Within LDA, the (010) face of HfZrO4 (hafnium zirconium oxide) in No. 7 (10.0 Å film) is found to have a surface energy γ of 2.2 J m-2. A two-dimensional structure of MnTiS2Br2 in No. 25 (2 layers) was studied in rev-vdW-DF2 (remark: doubtful), where its magnetization M equals 0.6 μB/atom. A neutral magnesium-on-silicon antisite (MgSi) in Mg2HfSiO6 in No. 146 (40-atom cell) was studied in PBE+rVV10L, where its calculated widest gap in the density of states around EF equals 4.926 eV and its calculated energy gap between occupied and unoccupied states equals 0.000 eV. Nitrogen on the oxygen site (NO) (next to 1 Hf and 2 Sn) in HfSnO4 (hafnium tin oxide) in No. 65 (1 in 16) was studied in AM05, where its net spin magnetisation per cell equals 1 Bohr magnetons and its maximum spin magnetic moment on a single atom equals 0.666 Bohr magnetons. Ba6Sr6Pb4S3O in No. 42 was studied in PBE, where its volume per atom equals 38 Å³/atom. Within RPBE, the (010) surface of In2AlPAs2 in Cm (8.2 Å film) is found to have a calculated lowest direct band-gap energy E_dir of 1.538 eV. Within PBEsol, the (010) face of Ni2InSb (nickel indium antimonide) in No. 31 (12.2 Å film) is found to have an average nearest-neighbor distance of 2.521 Å, a slab thickness between the outermost nuclei of 11.45 Å and a minimum nearest-neighbour distance of 2.439 Å. Within PBEsol, a neutral vacant zinc site (VZn) in Zn4GeSiO8 in No. 82 (28-atom cell) is found to have an average outward breathing displacement of the defect's nearest neighbours of 0.089 Å and a maximum host-atom displacement of 0.143 Å. Within SevenNet-0 (machine-learned potential), Cs4Pb2SnGeI12 in No. 6 is found to have a volume per atom of 47 Å³/atom. The (001) surface of Zr2TiN3 in Immm (4.7 Å film) was studied in PBEsol, where its workfunction equals 3.1 eV. Ge2HfSi3N8 in Pm was studied in LAK (remark: doubtful), where its hole effective mass (harmonic mean over directions) equals 1.820 m_e. Within r2SCAN, a substitutional lithium atom (LiLa) in β-La (1 in 27) (remark: doubtful: the cells may differ in a second way, such as a distortion that only some of them made, so their differences needn't come from the stated change) is found to have an energy of substitution of 0.2 eV.